We ran Stillinger-Weber (force field) on Hg₂Cd₂S₃Se [#38] (remark: without LO-TO splitting) and found that its maximum zone-center phonon frequency (no LO-TO splitting) is 361 cm⁻¹.
We ran PET-OMat-S (machine-learned potential) on SnCdAg₂S₄ [#6] (+4.5% uniaxial strain along [100], other dimensions held) (remark: without LO-TO splitting) and found that its maximum zone-center phonon frequency (no LO-TO splitting) is 314 cm⁻¹.
We ran DD-RSH-CAM on AlIn₃ScN₅ [#160] (+3% uniaxial strain along [1-100]) and found that its theoretical smallest direct gap is 1.524 eV.
We ran r2SCAN on B₄PAs₂Sb [#160] (+0.5% biaxial strain in the (11-20) plane) and found that its E_strain is 0.770 meV per atom and its mean in-plane normal stress in the tension-positive convention is 1.714 GPa.
We ran PBEsol+DMFT on Ti2HfVGe2 [P-4m2] and found that its max. long-lived d moment (PM state) is 0.491 Bohr magnetons, its highest instantaneous on-site magnetic moment of the d electrons is 1.938 Bohr magnetons and its QP mass enhancement is 1.317.
We ran r2SCAN on HfTi2V6Mn3 [Immm] (-2.4% biaxial strain in the (001) plane) (remark: without LO-TO splitting) and found that its maximum zone-center phonon frequency (no LO-TO splitting) is 316 cm⁻¹.
When InLiGe₂O₆ [#146] is calculated with PBEsol, the CBM effective mass is 0.26 m_0.
We ran AM05 on NbTlO₄ [#13] and found that its CBM effective mass is 0.89 m_0.
When half-Heusler SnIrNb is calculated with LDA, the CBM effective mass is 0.22 m_0.
We ran PBEsol+DMFT on GaNi₂Zr₂Sb [#122] and found that its max. long-lived d moment (PM state) is 0.000 Bohr magnetons and its highest instantaneous on-site magnetic moment of the d electrons is 1.007 Bohr magnetons.
When CsSiSe₃ [#2] is calculated with PBEsol (remark: without LO-TO splitting), the maximum zone-center phonon frequency (no LO-TO splitting) is 458 cm⁻¹.
When SnB₂O₃F₂ [#157] is calculated with r2SCAN+rVV10, the direction-averaged hole mass mh (harmonic mean) is 1.530 m_0.